Simulation summary

vacuum-separated HfO2 (001) slab containing 6 cation planes and constructed from the non-centrosymmetric orthorhombic structure (space group Pca2_1), polar axis c, 1×2 cell, with 2 × (OH⁻ added on the positive face and H⁺ added on the negative face), doped with 1 Al for Hf and 1 F for O per 52 Å² cell, dopants in the outermost cation layer at the polarization's negative face; one-shot HSE06 on r²SCAN+rVV10 orbitals and geometries (remark: not checked against measurements); solution energy (taking up corundum and HF and giving off monoclinic HfO2 and H2O): -1.551 eV per Al
vacuum-separated ZrO2 (100) slab containing 6 cation planes and constructed from the non-centrosymmetric orthorhombic structure (space group Pca2_1), polar axis c, 1×2 cell, bare, doped with 1 Al for Zr and 1 interstitial H per 51 Å² cell, dopants in the second cation layer; r²SCAN+rVV10 (remark: not checked against measurements; the doped film is only metastable); solution energy (taking up corundum and H2O and giving off monoclinic ZrO2): 0.227 eV per Al; change on doping in the vacuum-level step (face near the dopants minus far face): -0.31 eV